Calculated properties

When Zn knocked out of GaP at −2% strain is calculated with PBEsol, the energy of the Frenkel pair is 4.06 eV. When Tl knocked out of InP is calculated with PBEsol, the energy of the Frenkel pair is 4.74 eV and the pair's relaxation volume is -7.65 Å³. We ran PBEsol on GaSb (Tl knock-on, strain −1%) and found that its energy of the Frenkel pair is 2.87 eV. We ran PBEsol on GaSb (Cd knock-on, strain −1.5%) and found that its energy of the Frenkel pair is 2.45 eV.